Task: estimate the r2SCAN meta-GGA result for YTi2O5F (Pmc21).
Answer: net moment 0.00 μB/atom

Q: What does r²SCAN+rVV10 give for Ba2Sb3 (Immm)?
A: The density is 5.95 g/cm³, the energy above competing phases is 39 meV/atom, the cohesive energy is 3.59 eV/atom and the states at Fermi level is 0.41 per eV per atom.

Q: What does r²SCAN+rVV10 give for NaZnAs (Pnma)?
A: The net moment is 0.00 μB/atom.

Task: estimate the r2SCAN meta-GGA result for LiAlP2Se6 (P312).
Answer: hole mass in the heaviest direction 2.91 mₑ, holes' distance to the next band at their edge 0.32 eV, electrons' least distance to the next band, among the states near their edge 0.04 eV, holes' least distance to the next band, among the states near their edge 0.19 eV and mean hole mass within the layers in r2SCAN 1.06 mₑ

Q: What does r²SCAN+rVV10 give for AlB2-type yttrium diboride?
A: The net moment is 0.00 μB/atom.

Task: estimate the r2SCAN meta-GGA result for copper(II) sulfide (F-43m).
Answer: density 4.61 g/cm³, energy above competing phases 15 meV/atom, cohesive energy 3.70 eV/atom and states at Fermi level 0.82 per eV per atom
As measured, CuS (P63/mmc) has a cohesive energy of 670.2 kJ/mol (standard enthalpy of atomisation at 298 K). As measured, CuS (covellite, P63/mmc) has a density of 4.7 g/cm³ (specific gravity).

Task: estimate the DFT (PBE) result for LaAgSb2 (P4/nmm).
Answer: energy of formation -0.75 eV/atom

Q: What does HSE06+D3 give for LaBi2Te3I3 (P31m)?
A: The computed band gap is 2.39 eV.

Q: What does HSE06 hybrid DFT give for chalcopyrite AgAlS2 (I-42d)?
A: The computed band gap is 3.20 eV.
Experimentally, it has a band gap of 3.13 eV (chalcopyrite).

Task: estimate the r2SCAN meta-GGA result for ThCoAsH2 (P63/mmc).
Answer: density 9.92 g/cm³, energy above competing phases -17 meV/atom, cohesive energy 4.42 eV/atom and states at Fermi level 0.19 per eV per atom

Q: What does r2SCAN meta-GGA give for NaIrO3 (Cmcm)?
A: The energy of formation is -1.19 eV/atom.

Task: estimate the the Wannier-Mott model (on r²SCAN's masses and permittivity) result for TiNF (I41md).
Answer: radius of the exciton by the Wannier-Mott model 6.2 Å and binding energy of the exciton by the Wannier-Mott model 0.197 eV

Task: estimate the r²SCAN+rVV10 result for BaGa2Te4 (I422).
Answer: net moment 0.00 μB/atom

Q: What does r²SCAN+rVV10 give for rubidium tin bromide (R3c)?
A: The density-of-states mass of the electrons is 2.78 mₑ, the electron mass in the lightest direction is 0.79 mₑ, the electron mass in the heaviest direction is 1.19 mₑ, the electrons' distance to the next band at their edge is 0.12 eV, the density-of-states mass of the holes is 0.56 mₑ and the hole mass in the lightest direction is 0.53 mₑ.

Task: estimate the r2SCAN meta-GGA result for LaN3 (C2/m).
Answer: density 4.31 g/cm³, energy above competing phases 99 meV/atom, cohesive energy 5.26 eV/atom and states at Fermi level 0.49 per eV per atom

Q: What does r²SCAN+rVV10 give for LiGaSnS4 (I-4)?
A: The density is 3.40 g/cm³, the energy above competing phases is 46 meV/atom and the cohesive energy is 3.78 eV/atom.